{"formula": "hydroxylated α-cristobalite SiO2(101) (single silanols, 4.9 OH/nm²)", "case": "O atom (in C2H6GaO3; bonded to 2 O) of the adsorbed product of the step O-GaMe2* + O3 → O-GaMe(CH2-OOOH)* (earlier: GaMe3 binds at O-H and loses Me as CH4), coverage 0.61 per nm²", "xc": "r²SCAN ΔSCF on r²SCAN+rVV10 geometries", "remark": "its lab check passed, but had no case like this; the product may have lower forms", "initial-state O 1s chemical shift referenced to the substrate signal [eV]": 2.93}